Computed values

c-boron monoarsenide, interstitial Co (Co(i)), 1 × 10^20 defects per cm^3, each with charge +1 and 2 unpaired electrons, no phonon scattering by free carriers; r²SCAN + T-matrix and Boltzmann transport (remark: this method missed its lab check on dopants that give free carriers; leaves out scattering by the defect's spin or reorientation); lattice thermal conductivity at 300 K (free paths limited by boundaries to 20 nm): 17.6 W/(m K); lattice thermal conductivity at 300 K (free paths limited by boundaries to 100 nm): 43.7 W/(m K); lattice thermal conductivity at 300 K (free paths limited by boundaries to 1000 nm): 84.8 W/(m K)
4H-carborundum (space group P63mc), substitutional K on the Si site (KSi), 4H, Si(k) site, charge state +1, 2 unpaired electrons, free-carrier scattering neglected, defect concentration 1 × 10²⁰ cm⁻³, directionally averaged; HSE06 (partly with r²SCAN force constants) + T-matrix and Boltzmann transport (remark: the same calculation in r2SCAN missed its lab check on dopants that give free carriers; leaves out scattering by the defect's spin or reorientation; from a small supercell, whose images affect the defect strongly); lattice thermal conductivity at 300 K (with only the defect's mass change): 413 W/(m K)
wurtzite GaN (space group P63mc), Cr on Ga's site, neutral, 3 unpaired electrons, 1e20 defects/cm³; PBEsol (partly with r²SCAN force constants) + T-matrix and Boltzmann transport (remark: the same calculation in r2SCAN missed its lab check; leaves out scattering by the defect's spin or reorientation; from a small supercell, whose images affect the defect strongly; the force constants are rough; sensitive to a small gap between the defect's levels); lattice thermal conductivity at 300 K (perpendicular to c): 98.3 W/(m K); lattice thermal conductivity at 300 K (along c): 110 W/(m K)
diamond cubic Si (space group Fd-3m), Te on Si's site, neutral; PBEsol (partly with r²SCAN force constants) + T-matrix and Boltzmann transport (remark: the same calculation in r2SCAN missed its lab check; rough, as its electronic state depends on the k-points; sensitive to a small gap between the defect's levels); lattice thermal conductivity at 300 K (1e17 defects/cm³): 130 W/(m K); lattice thermal conductivity at 300 K (1e18 defects/cm³): 123 W/(m K); lattice thermal conductivity at 300 K (1e19 defects/cm³): 96.5 W/(m K); lattice thermal conductivity at 300 K (1e20 defects/cm³): 48.8 W/(m K)
IGZO (ZnInGaO4) (space group R3m), substitutional Mn on the Zn site (MnZn), ordered structure, charge state +1, 4 unpaired electrons, phonon-carrier scattering neglected, defect concentration 1×10²⁰ cm⁻³, directionally averaged; PBEsol (partly with r²SCAN force constants) + T-matrix and Boltzmann transport (remark: the same calculation in r2SCAN missed its lab check on dopants that give free carriers; the defect's scattering is probably a little low; leaves out scattering by the defect's spin or reorientation; the real, disordered material conducts heat much less well); lattice thermal conductivity at 300 K (with only the defect's force-constant change): 20.3 W/(m K)
magnesium monoxide (MgO), substitutional Re on the Mg site (ReMg), charge state -1, free-carrier scattering neglected; PBEsol (partly with r²SCAN force constants) + T-matrix and Boltzmann transport (remark: the same calculation in r2SCAN missed its lab check on dopants that give free carriers; the defect's scattering is probably a little low); lattice thermal conductivity at 300 K (1e17 defects/cm³): 54.2 W/(m K); lattice thermal conductivity at 300 K (1e18 defects/cm³): 53.6 W/(m K); lattice thermal conductivity at 300 K (1e19 defects/cm³): 49.0 W/(m K); lattice thermal conductivity at 300 K (1e20 defects/cm³): 32.5 W/(m K); lattice thermal conductivity at 300 K (1e21 defects/cm³): 11.6 W/(m K)
wurtzite AlN (space group P63mc), Co on Al's site, charge +2, no free-carrier scattering, 1e20 defects/cm³; PBEsol (partly with r²SCAN force constants) + T-matrix and Boltzmann transport (remark: the same calculation in r2SCAN missed its lab check on dopants that give free carriers; the defect's scattering is probably a little low; from a small supercell, whose images affect the defect strongly); lattice thermal conductivity at 300 K (perpendicular to c): 162 W/(m K); lattice thermal conductivity at 300 K (along c): 152 W/(m K)
α-Al2O3 (space group R-3c), interstitial Ni, neutral, 1e20 defects/cm³; PBEsol (partly with r²SCAN force constants) + T-matrix and Boltzmann transport (remark: the same calculation in r2SCAN missed its lab check); lattice thermal conductivity at 300 K (perpendicular to c): 23.6 W/(m K); lattice thermal conductivity at 300 K (along c): 24.9 W/(m K)
zinc-blende Ge0.5Si0.5, substitutional Au on the Ge site (AuGe), modeled as ordered, q = +1 defects at 1E20/cm³, no phonon scattering by electrons or holes; HSE06 (partly with r²SCAN force constants) + T-matrix and Boltzmann transport (remark: the same calculation in r2SCAN missed its lab check on dopants that give free carriers; rough, as its electronic state depends on the k-points; the real, disordered material conducts heat much less well; rough, as an atom is too loosely held to be harmonic; the force constants are rough); lattice thermal conductivity at 300 K (with only the defect's mass change): 48.8 W/(m K); lattice thermal conductivity at 300 K (with only the defect's force-constant change): 23.1 W/(m K)
BN (space group F-43m), interstitial Mg, neutral; PBEsol (partly with r²SCAN force constants) + T-matrix and Boltzmann transport (remark: the same calculation in r2SCAN missed its lab check; from a small supercell, whose images affect the defect strongly); lattice thermal conductivity at 300 K (1e17 defects/cm³): 864 W/(m K); lattice thermal conductivity at 300 K (1e18 defects/cm³): 825 W/(m K); lattice thermal conductivity at 300 K (1e19 defects/cm³): 612 W/(m K); lattice thermal conductivity at 300 K (1e20 defects/cm³): 263 W/(m K)
zinc telluride (ZnTe), substitutional Sb on the Te site (SbTe), charge state -1, free-carrier scattering neglected; r²SCAN + T-matrix and Boltzmann transport (remark: this method missed its lab check on dopants that give free carriers; the defect's scattering is probably a little low; the change in the bonds probably reaches beyond the atoms calculated); lattice thermal conductivity at 300 K (1e17 defects/cm³): 18.1 W/(m K); lattice thermal conductivity at 300 K (1e18 defects/cm³): 18.1 W/(m K); lattice thermal conductivity at 300 K (1e19 defects/cm³): 18.0 W/(m K); lattice thermal conductivity at 300 K (1e20 defects/cm³): 17.3 W/(m K); lattice thermal conductivity at 300 K (1e21 defects/cm³): 13.4 W/(m K)
zinc-blende InP (space group F-43m), Cl on P's site, neutral, Cl relaxed off the site, like an interstitial beside a vacancy, 1e20 defects/cm³; PBEsol (partly with r²SCAN force constants) + T-matrix and Boltzmann transport (remark: the same calculation in r2SCAN missed its lab check; rough, as an atom is too loosely held to be harmonic); lattice thermal conductivity at 300 K (free paths limited by boundaries to 20 nm): 2.80 W/(m K); lattice thermal conductivity at 300 K (free paths limited by boundaries to 100 nm): 4.73 W/(m K); lattice thermal conductivity at 300 K (free paths limited by boundaries to 1000 nm): 6.92 W/(m K)
zinc-blende ZnSe (space group F-43m), In on Zn's site, charge +1, no free-carrier scattering, 1e20 defects/cm³; PBEsol (partly with r²SCAN force constants) + T-matrix and Boltzmann transport (remark: the same calculation in r2SCAN missed its lab check on dopants that give free carriers); lattice thermal conductivity at 300 K (with only the defect's mass change): 16.5 W/(m K)
zinc monoxide (ZnO), interstitial Fe (Fe(i)), 1 × 10^20 defects per cm^3, each with charge +3 and 5 unpaired electrons, no phonon scattering by free carriers; PBEsol (partly with r²SCAN force constants) + T-matrix and Boltzmann transport (remark: the same calculation in r2SCAN missed its lab check on dopants that give free carriers; the defect's scattering is probably a little low; leaves out scattering by the defect's spin or reorientation); lattice thermal conductivity at 300 K (perpendicular to c): 21.1 W/(m K); lattice thermal conductivity at 300 K (along c): 21.5 W/(m K)
monoclinic HfO2 (space group P21/c), P on O's site, threefold O site, charge -1, P relaxed off the site, no free-carrier scattering, 1e20 defects/cm³, axes a < b < c; HSE06 (partly with r²SCAN force constants) + T-matrix and Boltzmann transport (remark: the same calculation in r2SCAN missed its lab check on dopants that give free carriers; the defect's scattering is probably a little low; the host's anharmonic force constants fit less well than usual); lattice thermal conductivity at 300 K (along a): 10.3 W/(m K); lattice thermal conductivity at 300 K (along b): 10.8 W/(m K); lattice thermal conductivity at 300 K (perpendicular to a and b): 8.96 W/(m K)
indium monoarsenide (InAs), substitutional Cd on the In site (CdIn), charge state -1, free-carrier scattering neglected; HSE06 (partly with r²SCAN force constants) + T-matrix and Boltzmann transport (remark: the same calculation in r2SCAN missed its lab check on dopants that give free carriers; the defect's scattering is probably a little low); lattice thermal conductivity at 300 K (1e17 defects/cm³): 27.3 W/(m K); lattice thermal conductivity at 300 K (1e18 defects/cm³): 27.2 W/(m K); lattice thermal conductivity at 300 K (1e19 defects/cm³): 26.5 W/(m K); lattice thermal conductivity at 300 K (1e20 defects/cm³): 22.6 W/(m K); lattice thermal conductivity at 300 K (1e21 defects/cm³): 14.3 W/(m K)
indium mononitride (InN), substitutional Ta on the In site (TaIn), q = +2, w/o free-carrier scattering, directional avg.; r²SCAN + T-matrix and Boltzmann transport (remark: this method missed its lab check on dopants that give free carriers; the defect's scattering is probably a little low); lattice thermal conductivity at 300 K (1e17 defects/cm³): 118 W/(m K); lattice thermal conductivity at 300 K (1e18 defects/cm³): 117 W/(m K); lattice thermal conductivity at 300 K (1e19 defects/cm³): 108 W/(m K); lattice thermal conductivity at 300 K (1e20 defects/cm³): 70.4 W/(m K); lattice thermal conductivity at 300 K (1e21 defects/cm³): 27.3 W/(m K)
beta-gallia (space group C2/m), substitutional Be on the Ga site (BeGa), tetrahedral Ga position, defect charge +1, defect conc. 1E20/cm³, carrier–phonon scattering omitted, directional avg.; HSE06 (partly with r²SCAN force constants) + T-matrix and Boltzmann transport (remark: the same calculation in r2SCAN missed its lab check on dopants that give free carriers); lattice thermal conductivity at 300 K (with only the defect's mass change): 15.6 W/(m K)
gallium(III) antimonide (GaSb), substitutional Mn on the Ga site (MnGa), 1 × 10^20 defects per cm^3, each with charge -1 and 5 unpaired electrons, no phonon scattering by free carriers; PBEsol (partly with r²SCAN force constants) + T-matrix and Boltzmann transport (remark: the same calculation in r2SCAN missed its lab check on dopants that give free carriers; leaves out scattering by the defect's spin or reorientation; the host's gap nearly or wholly closes in this functional); lattice thermal conductivity at 300 K (with only the defect's mass change): 29.5 W/(m K)
gallium monoarsenide (GaAs), interstitial F (F(i)), q = +1, defect density 1×10²⁰ cm⁻³, without phonon-carrier scattering; r²SCAN + T-matrix and Boltzmann transport (remark: this method missed its lab check on dopants that give free carriers; the defect's scattering is probably a little low; rough, as an atom is too loosely held to be harmonic; its structure depends on the supercell's size); lattice thermal conductivity at 300 K (with only the defect's force-constant change, as if it had no mass): 23.3 W/(m K)
germanium (Ge), interstitial Fe (Fe(i)), neutral charge state, spin moment 2 μB, defect density 1×10²⁰ cm⁻³; r²SCAN + T-matrix and Boltzmann transport (remark: this method missed its lab check; leaves out scattering by the defect's spin or reorientation; sensitive to a small gap between the defect's levels); lattice thermal conductivity at 300 K (free paths limited by boundaries to 20 nm): 7.00 W/(m K); lattice thermal conductivity at 300 K (free paths limited by boundaries to 100 nm): 13.7 W/(m K); lattice thermal conductivity at 300 K (free paths limited by boundaries to 1000 nm): 23.8 W/(m K)
bixbyite indium sesquioxide (space group Ia-3), substitutional Gd on the In site (GdIn), In site with C2 symmetry, neutral charge state; r²SCAN + T-matrix and Boltzmann transport (remark: this method missed its lab check); lattice thermal conductivity at 300 K (1e17 defects/cm³): 13.4 W/(m K); lattice thermal conductivity at 300 K (1e18 defects/cm³): 13.4 W/(m K); lattice thermal conductivity at 300 K (1e19 defects/cm³): 13.3 W/(m K); lattice thermal conductivity at 300 K (1e20 defects/cm³): 12.7 W/(m K); lattice thermal conductivity at 300 K (1e21 defects/cm³): 9.88 W/(m K)
rutile tin(IV) oxide (space group P42/mnm), substitutional Cr on the Sn site (CrSn), neutral charge state, spin moment 2 μB, orientationally averaged; r²SCAN + T-matrix and Boltzmann transport (remark: this method missed its lab check; leaves out scattering by the defect's spin or reorientation); lattice thermal conductivity at 300 K (1e17 defects/cm³): 47.1 W/(m K); lattice thermal conductivity at 300 K (1e18 defects/cm³): 47.0 W/(m K); lattice thermal conductivity at 300 K (1e19 defects/cm³): 46.1 W/(m K); lattice thermal conductivity at 300 K (1e20 defects/cm³): 39.1 W/(m K); lattice thermal conductivity at 300 K (1e21 defects/cm³): 21.2 W/(m K)
zinc-blende aluminum monophosphide (space group F-43m), interstitial H (H(i)), q = -1, defect density 1×10²⁰ cm⁻³, without phonon-carrier scattering; HSE06 (partly with r²SCAN force constants) + T-matrix and Boltzmann transport (remark: the same calculation in r2SCAN missed its lab check on dopants that give free carriers; the defect's scattering is probably a little low; rough, as an atom is too loosely held to be harmonic); lattice thermal conductivity at 300 K (free paths limited by boundaries to 20 nm): 11.0 W/(m K); lattice thermal conductivity at 300 K (free paths limited by boundaries to 100 nm): 21.8 W/(m K); lattice thermal conductivity at 300 K (free paths limited by boundaries to 1000 nm): 33.0 W/(m K)
aluminium antimonide (AlSb), interstitial Mg (Mg(i)), q = +2, defect density 1×10²⁰ cm⁻³, without phonon-carrier scattering; PBEsol (partly with r²SCAN force constants) + T-matrix and Boltzmann transport (remark: the same calculation in r2SCAN missed its lab check on dopants that give free carriers; the defect's scattering is probably a little low); lattice thermal conductivity at 300 K (free paths limited by boundaries to 20 nm): 3.78 W/(m K); lattice thermal conductivity at 300 K (free paths limited by boundaries to 100 nm): 8.13 W/(m K); lattice thermal conductivity at 300 K (free paths limited by boundaries to 1000 nm): 17.0 W/(m K)